First-principles data

At the rev-vdW-DF2 level, a sheet of AsSeCl in P21/m (2 layers) shows an ionization potential of 6.17 eV.
According to r²SCAN+D3(BJ), a phosphorus atom occupying a nitrogen lattice site in cubic Zn3Ti3N in Fd-3m (substituted fraction x = 1/4) has a substitution energy of 2.15 eV.
According to HSE06, hexagonal Pd6LaSi4 in P-6m2 has a DOS near EF (about ±0.4 eV) of 0.359 states/eV per atom.
According to PET-OMat-S+D3(BJ) (machine-learned potential), Ga2TeS in P63mc has a V/N of 25.6 Å^3/atom.